We ran r2SCAN+rVV10 on rev-vdW-DF2 geometries on an ordered monolayer of the thiol C7H8S (R-SH → RS* + ½ H2, R = benzyl) on bare Mo(110) (remark: this kind of calculation missed its lab check) and found that its coverage Γ of lowest E per molecule (tested at 3.58, 4.09 and 4.77) is 3.58 molecules/nm².
We ran BEEF-vdW on rev-vdW-DF2 geometries on an ordered monolayer of the amine C12H27N (R-NH2 → RNH2*, R = dodecyl) on bare Ru(10-10) (remark: this kind of calculation missed its lab check) and found that its preferred areal density based on per-molecule energy (3.49 versus 4.36) is 4.36 molecules/nm².
When an ordered monolayer of the sulfonic acid C6H6O3S (R-SO3H → RSO3* + H*, R = phenyl, H* on a surface anion) on bare wurtzite ZnO(10-10) is calculated with optB88-vdW on rev-vdW-DF2 geometries (remark: this kind of calculation missed its lab check), the coverage Γ of lowest E per molecule (tested at 2.39, 2.98 and 3.98) is 2.39 molecules/nm².
When an ordered monolayer of the carboxylic acid C13H26O2 (R-COOH → RCOO* + ½ H2, R = dodecyl) on unpassivated θ-TaN(0001), Ta-terminated is calculated with BEEF-vdW on rev-vdW-DF2 geometries (remark: this kind of calculation missed its lab check; at one density or more, a carboxylate has bent over, and binds through its carbon too), the coverage Γ of lowest E per molecule (tested at 3.84, 4.48 and 5.38) is 3.84 molecules/nm².
We ran optB88-vdW on rev-vdW-DF2 geometries on an ordered monolayer of the aminosilane C12H29NSi (O-H* + R-SiMe2(NMe2) → O-SiMe2R* + HNMe2, R = octyl) on hydroxylated rutile SnO2(110), with 4.7 terminal OH and 4.7 bridging OH per nm² (remark: this kind of calculation missed its lab check; sensitive to the slab's thickness) and found that its preferred areal density based on per-molecule energy (2.33 versus 3.11) is 2.33 molecules/nm².
When an ordered monolayer of the carboxylic acid C11H5F17O2 (R-COOH → RCOO* + ½ H2, R = 1H,1H,2H,2H-perfluorodecyl) on bare (111)-oriented aluminum surface is calculated with optB88-vdW on rev-vdW-DF2 geometries (remark: this kind of calculation missed its lab check), the coverage Γ of lowest E per molecule (tested at 2.42, 2.9 and 3.63) is 2.90 molecules/nm².
We ran optB88-vdW on rev-vdW-DF2 geometries on an ordered monolayer of the thiol C8H18S (R-SH → RS* + ½ H2, R = octyl) on bare Ni(111) (remark: this kind of calculation missed its lab check) and found that its coverage Γ of lowest E per molecule (tested at 3.85, 4.81 and 5.5) is 5.50 molecules/nm².
We ran optB88-vdW on rev-vdW-DF2 geometries on an ordered monolayer of the phosphonic acid C8H19O3P (R-PO(OH)2 → RPO3H* + H*, R = octyl, H* on a surface anion) on bare tetragonal SrTiO3(001), TiO2-ended (remark: this kind of calculation missed its lab check; at one density or more, a proton has passed between the heads, so the equation gives their average form) and found that its coverage Γ of lowest E per molecule (tested at 2.2, 3.3 and 4.95) is 3.30 molecules/nm².
We ran rev-vdW-DF2 on an ordered monolayer of the thiol C11H24OS (R-SH → RS* + ½ H2, R = 11-hydroxyundecyl) on bare (111)-oriented platinum surface (remark: this kind of calculation missed its lab check) and found that its coverage Γ of lowest E per molecule (tested at 3.75, 4.28 and 5) is 3.75 molecules/nm².
When an ordered monolayer of the phosphonic acid C12H27O3P (R-PO(OH)2 → RPO3H* + ½ H2, R = dodecyl) on bare Pd(111) is calculated with rev-vdW-DF2 (remark: this kind of calculation missed its lab check; r2SCAN+rVV10's magnetism here may be an artefact; at one density or more, without spin, though the layer may be magnetic), the coverage Γ of lowest E per molecule (tested at 3.81, 4.36 and 5.09) is 3.81 molecules/nm².
When an ordered monolayer of the thiol C6H5F9S (R-SH → RS* + H*, R = 1H,1H,2H,2H-perfluorohexyl, H* on a surface anion) on bare anatase TiO2(101) is calculated with r2SCAN+rVV10 on rev-vdW-DF2 geometries (remark: this kind of calculation missed its lab check; at one density or more, protons moved, so the layer isn't quite the equation's product), the coverage Γ of lowest E per molecule (tested at 2.07, 2.58 and 3.45) is 2.58 molecules/nm².
We ran r2SCAN+rVV10 on rev-vdW-DF2 geometries on an ordered monolayer of the alkyne C12H5F17 (R-C≡CH → RCC* + ½ H2, R = 1H,1H,2H,2H-perfluorodecyl) on bare Au(111) (remark: this kind of calculation missed its lab check; without the herringbone reconstruction) and found that its coverage Γ of lowest E per molecule (tested at 2.29, 2.75 and 3.43) is 3.43 molecules/nm².
We ran r2SCAN+rVV10 on rev-vdW-DF2 geometries on an ordered monolayer of the thiol C12H26S (R-SH → RS* + H*, R = dodecyl, H* on a surface anion) on clean hexagonal La$_2$O$_3$(0001) (remark: this kind of calculation missed its lab check; at one density or more, includes a rearrangement of the surface) and found that its coverage Γ of lowest E per molecule (tested at 2.99, 3.74 and 4.99) is 3.74 molecules/nm².
When an ordered monolayer of the sulfonic acid C4H10O3S (R-SO3H → RSO3* + H*, R = butyl, H* on a surface anion) on clean (100) facet of MgO is calculated with optB88-vdW on rev-vdW-DF2 geometries (remark: this kind of calculation missed its lab check), the coverage Γ of lowest E per molecule (tested at 3.25, 3.79 and 4.55) is 3.25 molecules/nm².
We ran optB88-vdW on rev-vdW-DF2 geometries on an ordered monolayer of the amine C4H11N (R-NH2 → RNH2*, R = butyl) on bare Ta(110) (remark: this kind of calculation missed its lab check) and found that its coverage Γ of lowest E per molecule (tested at 3.72, 4.35 and 5.21) is 3.72 molecules/nm².
When an ordered monolayer of the sulfonic acid C4H10O3S (R-SO3H → RSO3* + ½ H2, R = butyl) on clean (110) facet of RuAl is calculated with optB88-vdW on rev-vdW-DF2 geometries (remark: this kind of calculation missed its lab check; r2SCAN+rVV10's magnetism here may be an artefact), the preferred areal density based on per-molecule energy (3.19 versus 3.99) is 3.19 molecules/nm².
When an ordered monolayer of the carboxylic acid C11H5F17O2 (R-COOH → RCOO* + ½ H2, R = 1H,1H,2H,2H-perfluorodecyl) on bare Cu(110) is calculated with r2SCAN+rVV10 on rev-vdW-DF2 geometries (remark: this kind of calculation missed its lab check), the coverage Γ of lowest E per molecule (tested at 2.79, 3.19 and 3.72) is 2.79 molecules/nm².
We ran rev-vdW-DF2 on an ordered monolayer of the alkene C10H20 (Si-H* + R-CH=CH2 → Si-CH2CH2R*, R = octyl) on H-terminated Si(110) (one H per surface Si atom) (remark: this kind of calculation missed its lab check) and found that its preferred areal density based on per-molecule energy (3.19 versus 4.79) is 3.19 molecules/nm².
When an ordered monolayer of the thiol C12H26S (R-SH → RS* + ½ H2, R = dodecyl) on bare (0001)-oriented rhenium surface is calculated with optB88-vdW on rev-vdW-DF2 geometries (remark: this kind of calculation missed its lab check), the coverage Γ of lowest E per molecule (tested at 3.81, 4.36 and 5.08) is 3.81 molecules/nm².
When an ordered monolayer of the silanetriol C8H20O3Si (O-H* + R-Si(OH)3 → O-Si(OH)2R* + H2O, R = octyl) on m-ZrO$_2$($\bar{1}$11) (hydroxylated, 4.5 bridging OH per nm²) is calculated with BEEF-vdW on rev-vdW-DF2 geometries (remark: this kind of calculation missed its lab check; the silanes aren't cross-linked; at one density or more, includes a rearrangement of the surface; at one density or more, protons moved, so the layer isn't quite the equation's product), the preferred areal density based on per-molecule energy (2.25 versus 4.51) is 2.25 molecules/nm².
When an ordered monolayer of C6H6O (R-OH → RO* + ½ H2, R = phenyl) on bare (111)-oriented silver surface is calculated with r2SCAN+rVV10 on rev-vdW-DF2 geometries (remark: this kind of calculation missed its lab check), the coverage Γ of lowest E per molecule (tested at 3.47, 3.97 and 4.63) is 3.97 molecules/nm².
We ran optB88-vdW on rev-vdW-DF2 geometries on an ordered monolayer of the carboxylic acid C12H24O3 (R-COOH → RCOO* + ½ H2, R = 11-hydroxyundecyl) on bare W(110) (remark: this kind of calculation missed its lab check; at one density or more, a carboxylate has bent over, and binds through its carbon too) and found that its coverage Γ of lowest E per molecule (tested at 3.54, 4.04 and 4.72) is 3.54 molecules/nm².